1. trigonal SrNi₂F₆ (P3̄1m): DFT-r2SCAN (remark: doubtful) conduction-band effective mass 6.41 m_e
2. ScNbPt2Sn2 (Pmn21): DFT-PBEsol conduction-band effective mass 0.57 m_e
3. monoclinic ordered Ga₀.₇₅Al₀.₁₂₅In₀.₁₂₅Se₀.₅S₀.₅ (Cm): r²SCAN+D3(BJ) (remark: doubtful) conduction-band effective mass 0.53 m_e
4. tetragonal ordered NaGa₀.₅Al₀.₅O₂ (I4̄): DFT-r2SCAN conduction-band effective mass 0.40 m_e